Simulation summary

With r²SCAN, we obtain for Ti2Nb3S2 (I4/mmm) a heat of formation of -0.88 eV/atom.

Experiment gives FeTiO3 (trigonal, R-3) a formation enthalpy of -1237.6 kJ/mol (298 K). Calculations on FeTiO3 (P-1) with r2SCAN+U yield a heat of formation of -2.59 eV/atom.

With r2SCAN+rVV10, we obtain for Sr2NbO4 (P4/mmm) a heat of formation of -3.09 eV/atom.

With r2SCAN+rVV10, we obtain for BaMg4Hg5 (P4/mmm) a heat of formation of -0.31 eV/atom.

Calculations on Ba3Ge2O4Te3 (R3m) with r²SCAN yield a heat of formation of -1.89 eV/atom.

Calculations on BaPd2Si2 (P4/nmm) with r²SCAN yield a heat of formation of -0.66 eV/atom.

Calculations on LiBaCl3 (Pm-3m) with r2SCAN+rVV10 yield a heat of formation of -2.62 eV/atom.

With r²SCAN, we obtain for KCd2As2 (I4/mmm) a heat of formation of -0.35 eV/atom.